Computed values

formula	space group	case	functional	remark	result
tetragonal Cu2YCa2	P4/mbm, No. 127	neutral oxygen interstitial (O_i), 30-atom cell	PBEsol	-	electronic DOS in a window of about ±0.4 eV centered on the Fermi energy 0.722 states/eV per atom
rhombohedral InRuZr6	R-3, No. 148	(10-10)-oriented surface, 9.3 Å film	r2SCAN	-	specific surface energy 1.82 J/m2
Sn3GeSi2	Cm	In substituting for Sn (site 2 of 6), 1 in 18	r2SCAN	doubtful: the k-mesh, or the interpolation on it, may be too coarse	substitution energy E_sub 0.17 eV
1T-NbS2	P-3m1	Bi substituting for S, 1 in 18	MN15-L	-	electronic DOS in a window of about ±0.4 eV centered on the Fermi energy 0.453 states/eV per atom
hexagonal SnFrAs	P6_3mc, No. 186	(10-10)-oriented surface, 3.7 Å film	PBEsol	-	calculated minimum vertical band gap 0.799 eV
hexagonal AlCu6Mg	P-6m2, No. 187	neutral carbon interstitial (C_i), 24-atom cell, from the pure elements	r2SCAN	-	defect formation energy 2.35 eV
orthorhombic PtNi3Pd2Si4	Amm2, No. 38	-	PET-OMat-S (machine-learned potential)	-	polycrystalline shear modulus in the Voigt-Reuss-Hill approximation 51.37 GPa; aggregate Young's modulus Y (VRH) 141.0 GPa; highest Gamma-point phonon wavenumber of the calculated cell 412.1 cm-1; enthalpy of mixing ΔH_mix from the P4/mbm end members PdNi2Si2 and PdPt2Si2 20.24 meV/atom; Poisson's ratio from the Hill-averaged bulk and shear moduli 0.372; speed of sound (longitudinal, polycrystalline) 5.303 km s⁻¹
SrCu2O3	Pmmn	-	vdW-DF2	-	electronic DOS in a window of about ±0.4 eV centered on the Fermi energy 0.304 states/eV per atom